DFT results

According to PBEsol, SrPb2SnTe3S (Pm, #6) (+2% uniaxial strain parallel to [100]) (remark: doubtful) has a harmonic mean of the directional hole effective masses of 0.129 m_0. At the GLLB-SC level, Sb2S3 (R-3c, #167) shows a harmonic mean of the directional hole effective masses of 0.977 m_0. According to PBEsol, BaSiP2O8 (C2/m, #12) (remark: doubtful) has a harmonic mean of the directional hole effective masses of 2.093 m_0. According to mBJ, CsAgCdSe2 (I-4m2, #119) has a harmonic mean of the directional hole effective masses of 0.842 m_0 and an optical transition energy (median) of 6.070 eV. According to PBEsol, CsTaAs2O8 (C2/m, #12) (ε_biax = +0.5% in the (010) plane) (remark: doubtful) has a harmonic mean of the directional hole effective masses of 3.817 m_0. According to LDA, YOI (R-3m, #166) (ε_biax = -1.2% in the (0001) plane) has a harmonic mean of the directional hole effective masses of 0.638 m_0. According to r2SCAN, Sn4HfS4Se6 (P3m1, #156) has a harmonic mean of the directional hole effective masses of 0.577 m_0. At the SCAN+rVV10 level, XeC2O4F2 (C2/m, #12) (under 1.5 GPa) (remark: doubtful) shows a harmonic mean of the directional hole effective masses of 3.529 m_0. At the LDA level, RbCuF6 (R-3m, #166) (fixed RbAgF6 cell) shows a harmonic mean of the directional hole effective masses of 5.375 m_0. According to WC, MgZn5S6 (C222, #21) has a harmonic mean of the directional hole effective masses of 0.396 m_0 and an optical transition energy (median) of 6.077 eV. According to LDA, CaNiBr6 (R-3) (remark: doubtful: the gap is so narrow that the bands may be inverted) has a harmonic mean of the directional hole effective masses of 0.684 m_0. At the r2SCAN+rVV10 level, Sr2CdO2I2 (C2/m, #12) shows a harmonic mean of the directional hole effective masses of 1.156 m_0, a modulus of rigidity (Hill average) of 17.95 GPa, a Hill-averaged Young's modulus of 46.70 GPa, an isotropic Poisson ratio (VRH) of 0.301 and a longitudinal sound speed in the polycrystalline material of 3.433 km s⁻¹. According to r2SCAN, Pb3CdSe2Te2 (R-3m, #166) (ε_biax = +1.5% in the (11-20) plane) has a harmonic mean of the directional hole effective masses of 0.359 m_0, a strain energy of 2.486 meV atom⁻¹ and a mean in-plane normal stress in the tension-positive convention of 0.903 GPa. According to PBEsol, BaScAgSe3 (P21/m, #11) (ε_biax = +0.8% in the (001) plane) has a harmonic mean of the directional hole effective masses of 0.425 m_0, a strain energy of 0.704 meV atom⁻¹ and a mean in-plane normal stress in the tension-positive convention of 0.617 GPa. At the PBEsol level, Mg7Se6Te (R3m, #160) shows a harmonic mean of the directional hole effective masses of 0.489 m_0. According to PBEsol, SiGeC2 (P3m1, #156) (under 8 GPa) has a harmonic mean of the directional hole effective masses of 0.589 m_0.